Simulation summary

Compound, Symmetry, Method, Bulk elastic modulus [GPa]
orthorhombic NbWMo4, Cmmm, HISS, 291